compound	symmetry	case	theory	result
Sr₂Sc₂Sn₂O	I4/mmm	-	r²SCAN+rVV10	maximum phonon frequency ω_max at the Gamma point (no NAC) 332 cm^-1
Ag2P3	C2/m	(110) surface	r2SCAN	surface energy 0.72 J/m²
Cd4Al6O12Te	I-43m	-	HSE06	cell volume per atom 15.7 Å³ per atom
Mg₅SeS₄	R3̄m	-	r2SCAN	B0 77 GPa
BaTeO₄	P2₁/c	-	r2SCAN	volumetric mass density 5.38 g/cm3; energy relative to competing phases -45 meV per atom; cohesive energy (E_coh) 4.56 eV per atom
C₃O₆N₈	P2₁2₁2	-	HSE06	calculated lowest direct bandgap 3.95 eV
TaNi₄P₂	P4₂/mnm	(211) face, without spin polarization	r2SCAN	workfunction 4.71 eV
Cu2SiSeS2	Imm2	(100) surface	r²SCAN+rVV10	E_vac − E_VBM 5.41 eV
SiAs4Se8	C2	-	r²SCAN+rVV10	shear modulus 4 GPa; modulus of elasticity in tension 11 GPa
Sb(N₃)Cl₄	P2₁/c	(112̄) face	r²SCAN+rVV10	surface energy 0.11 J/m²
SrZr₂O₅	Pnma	-	r²SCANh, of the electrons alone, at long wavelengths	birefringence magnitude 0.012; refractive index 1.924
InGaF₆	R3̄	-	r²SCAN+U	B0 30 GPa
BaMg2Si2	I4/mmm	-	r2SCAN	r2SCAN square-wire resistivity ρ (w = 8 nm, T = 300 K, any SOC correction included) 119.5 μΩ·cm; τ_Drude (300 K, r2SCAN, SOC-corrected where applicable) 19.7 fs; phonon-limited resistivity at 77 K from the Ziman formula (r2SCAN, including any spin-orbit correction) 8.91 μΩ·cm; plasma frequency ωp (r²SCAN, with any spin-orbit correction) 1.96 eV; phonon-limited TCR at 300 K (r2SCAN, including any SOC correction) 0.373 % per K; ratio of the largest to the smallest principal resistivity 1.37
CuNbO₃F	P1̄	temperature: 300, mass of: Nb, mass: 184.0	Boltzmann equation in the hybrid HSE06, with Nb's mass set to 184	HSE06-BTE average phonon linewidth normalized by frequency at 300 K with mass substitution on one element 2.12 %; coherence fraction κC/κL at 300 K (HSE06 phonon BTE, one element's mass changed) 6.28 %; relative contribution of four-phonon processes to the scattering of heat-carrying modes at 300 K, from the HSE06 Boltzmann transport equation with the atomic mass of one element modified 12.2 %; Λ50% of κL accumulation (300 K, BTE, HSE06, one element's mass changed) 32.6 nm
Heusler Pd2ZrAl	Fm-3m	-	r2SCAN	formation enthalpy -0.83 eV per atom
Na₅Ca₂	R3̄m	(101̄4) face	r2SCAN	surface energy 0.31 J/m²